DFT results

- CH3CH2OH + F → CH3CH2O + HF reaction with all species adsorbed on Pt(111): rev-vdW-DF2 (remark: this method missed its lab check; a lower minimum lies just before the saddle; the top lies below the separated reactants or products) activation barrier with respect to the separately adsorbed reactants -0.19 eV
- reaction MoHCp(CO)3* + O* → MoH(cyclo[CCHCHCHCH])(CO)3* + OH* on Mo(110) precovered with 11.4 O per nm², in-plane cell area 1.75 nm²: optB88-vdW//rev-vdW-DF2 (remark: the same calculation in rev-vdW-DF2 missed its lab check on clean surfaces' barriers; a bond is so stretched that an adsorbate may be little more than its pieces; it may split as it lands; the layer rearranges into a lower form than its reference; the layer has a lower arrangement that the search missed; the barrier may be far too high, as the path may not begin at the reactant's lowest pose; the layer rearranges into a higher form than its reference, and a lower one may exist) activation barrier with respect to the separately adsorbed reactants 2.46 eV
- NH3* + I* → NH2* + HI* step on Al-terminated ZrAl3(110) with the D0₂₃ structure: RPBE//rev-vdW-DF2 activation barrier with respect to the separately adsorbed reactants 2.01 eV
- Langmuir–Hinshelwood reaction between Al(N(CH3)2)3* and RuCl4* yielding Al(N(CH3)2)3Cl* and RuCl3* on the Al/Ru-terminated RuAl(110) slab: optB88-vdW//rev-vdW-DF2 (remark: the same calculation in rev-vdW-DF2 missed its lab check; further bonds break past the saddle) activation barrier with respect to the separately adsorbed reactants 0.97 eV
- the reaction AlI2* + CuI* → AlI3* + Cu* on Al/Cu-terminated η2-CuAl(001) (axes b < c < a): r2SCAN+rVV10//rev-vdW-DF2 (remark: the same calculation in rev-vdW-DF2 missed its lab check; a lower path, on which other bonds change too, may exist) activation barrier with respect to the separately adsorbed reactants 1.02 eV
- the reaction NbCl5* + Si* → NbCl4* + SiCl* on Si-terminated NbSi2(10-12) precovered with 13.7 Si per nm², 1.53 nm² cell: RPBE//rev-vdW-DF2 (remark: a ligand has nearly left the adsorbed molecule; the surface itself rearranges; the layer has a lower arrangement that the search missed) activation barrier with respect to the separately adsorbed reactants 0.80 eV
- reaction Ni(tmeda)Cl2* + SiH3* → Ni(tmeda)Cl* + SiH3Cl* on Ni/Si-terminated NiSi(010) (axes b < a < c), tmeda: tetramethylethylenediamine: r2SCAN+rVV10//rev-vdW-DF2 (remark: the same calculation in rev-vdW-DF2 missed its lab check; a pose with a barely broken bond is lower; the path may rise further; only an estimate, as no saddle converged) activation barrier with respect to the separately adsorbed reactants 0.39 eV
- the reaction HfF4* + SiH3* → HfF3* + SiH3F* on Si-terminated HfSi(210) (axes b < c < a): optB88-vdW//rev-vdW-DF2 (remark: the same calculation in rev-vdW-DF2 missed its lab check) activation barrier with respect to the separately adsorbed reactants 0.99 eV
- NH3 + Br → NH2 + HBr reaction with all species adsorbed on Hf/N-terminated HfN(100): optB88-vdW//rev-vdW-DF2 (remark: the same calculation in rev-vdW-DF2 missed its lab check; freeing the products takes more than this barrier; only an estimate, as no saddle converged; a reactant or product has no intact minimum) activation barrier with respect to the separately adsorbed reactants 2.14 eV
- IrF6 + B → IrF5 + BF reaction with all species adsorbed on Ir(100): RPBE//rev-vdW-DF2 activation barrier with respect to the separately adsorbed reactants 0.68 eV
- the reaction MoCl5* + Si* → MoCl4* + SiCl* on Mo/Si-terminated tetragonal MoSi2(110): RPBE//rev-vdW-DF2 activation barrier with respect to the separately adsorbed reactants 0.63 eV
- SiN(CH3)2_ads + H_ads -> HN(CH3)2_ads + Si_ads on CoSi2(110) (mixed Co/Si-terminated): RPBE//rev-vdW-DF2 (remark: the saddle is only one stage's, and another may be higher; DFT didn't follow the whole path) activation barrier with respect to the separately adsorbed reactants 0.98 eV